First-principles data

With HSE06-D3(BJ)//r2SCAN+rVV10, we obtain for the reaction Zn(OH)* + Cl* + H2O(g) → Zn(OH)2* + HCl(g) at a top Zn atom (originally bonded to 4 Cl) on (100) facet of δ-ZnCl2 (simulation cell with a 1.82 nm² cross-section parallel to the surface) (remark: not checked against measurements; a state may be metastable) a ΔE_uptake of the ligand of 0.55 eV. With optB86b-vdW on r2SCAN geometries, we obtain for Cu in an interstitial position (Cu_i) in Ta4N3 (#139) (defect rock salt, vacancies ordered) (remark: not checked against measurements) a dissolution energy of Cu, referenced to bulk Cu of 3.18 eV. With RPBE, we obtain for Nb at the Σ5 (310)[001] symmetric tilt grain boundary in fcc Rh (one solute atom per 0.91 nm²) (remark: the same calculation in r2SCAN missed its lab check) an E_seg at the most favorable segregation site, relative to a substitutional site in bulk Rh (negative if bound) of -0.20 eV. With r2SCAN+rVV10, we obtain for rock salt-type GaN:Ca,Sn (12.5% Ca, 12.5% Sn, relative to all cations) (fully relaxed Ga36Ca6Sn6N48 supercell, one special quasi-random structure) an effective CN of Ga of 4.5, an average first-shell bond length of Ga of 2.042 Å, an effective CN of Sn of 5.8, an average first-shell bond length of Sn of 2.201 Å, an effective CN of Ca of 5.7 and an average first-shell bond length of Ca of 2.389 Å.